{"compound": "ZnGaON", "space_group": "P3m1", "method": "r²SCAN", "calculated smallest direct gap [eV]": 0.06}
{"compound": "CaIrBr6", "space_group": "C2/m", "method": "HSE06", "calculated smallest direct gap [eV]": 1.14}